r²SCAN+rVV10 gives a short-circuited metal-ferroelectric-metal capacitor with (001)-oriented Pca21 ZrO2 and CoAl(110) electrodes (8 cation planes thick, CsCl-type CoAl strained to fit the film, abrupt single-domain model, polarization counted from cubic fluorite, polarized from bottom to top, with one O moved from the film's outermost layer into the electrode at the bottom interface, one per 80 Å², neutral cell, planes counted from the interface that the polarization points away from) (remark: not checked against measurements; the electrode is strained by up to 6.5%) a change in band position relative to the Fermi level in cation plane 1 on introducing the defect of -0.05 eV, a change in band position relative to the Fermi level in cation plane 2 on introducing the defect of -0.06 eV, a change in band position relative to the Fermi level in cation plane 3 on introducing the defect of -0.03 eV, a change in band position relative to the Fermi level in cation plane 4 on introducing the defect of -0.02 eV, a change in band position relative to the Fermi level in cation plane 5 on introducing the defect of -0.01 eV and a change in band position relative to the Fermi level in cation plane 6 on introducing the defect of -0.01 eV.